Computed values

Crystal	Symmetry	Method	D(E) averaged from about 0.4 eV below to about 0.4 eV above E$_F$ [states/eV per atom]
SrMgAg$_5$	I$\bar{4}$m2	r2SCAN+SOC	0.344